First-principles data

- AlN (Fm-3m), -3.6% biaxial strain in the (001) plane: HSE calculated E_gap 5.99 eV [measured: unstrained AlN (phase not stated): band gap 6.2 eV (298 K, second group's measurement, ±0.1 eV, optical absorption)]
- CoIr₅ (P4/mmm): GGA-PBEsol calculated E_gap 0.00 eV
- Au₂CdCe (Fm3̄m): PET-OMat-S (machine-learned potential) cell volume per atom 22.4 Å3/atom
- CdSTe₄Zn₄ (I4̄): Stillinger-Weber (force field) G_VRH 26.97 GPa, isotropic Young's modulus in the Voigt–Reuss–Hill (VRH) scheme 71.48 GPa, elastic tensor component C11 103.5 GPa, elastic tensor component C12 51.35 GPa, elastic tensor component C13 52.92 GPa, elastic tensor component C33 92.25 GPa
- Ag₂InSc₃ (P4/mmm): HSE E_form -0.38 eV atom⁻¹
- BaF₆Sn (R3̄m): r²SCANh calculated lowest direct bandgap 7.160 eV
- Mn2HgSeTe2 (Cm): HSE12s (remark: not the ground state) maximum site-projected spin moment 4.693 Bohr magnetons
- CdHg₄MgTe₆ (P3m1), under biaxial strain of +1.5% in the (0001) plane: r²SCAN min. optical phonon freq. at Γ (imag. as negative) 15.09 cm^-1